First-principles data

According to TASK on r2SCAN geometries, ZnTe (F-43m) with Cu on 6.25% of the Zn sites (1.1×10²¹ cm⁻³) (periodic array of neutral dopants, at the undoped r2SCAN+rVV10 lattice, no spin-orbit coupling) (remark: not checked against measurements) has a mean energy of the Cu d level in the valence band (above the valence band edge) of -0.57 eV, a bottom of the Cu d level in the valence band (above the valence band edge) of -0.87 eV, a top of the Cu d level in the valence band (above the valence band edge) of -0.25 eV, a filling of the Cu d level in the valence band of 99 % and a share on Cu of the Cu d level in the valence band of 36 %.